Calculated properties

1. Na2CoFeF7 [#74]: PBE+U magnetic moment per atom 0.18 Bohr magnetons per atom [experimental value: saturation moment per atom 0.109 μB (weberite, 4.2 K)]